Computed values

## Al$_{2}$BP$_{3}$ (Imm2), +0.75% (001) biaxial strain
MACE-MPA-0 (machine-learned potential) results
energy relative to the unstrained cell: 0.716 meV/atom
mean in-plane stress, positive in tension: 0.861 GPa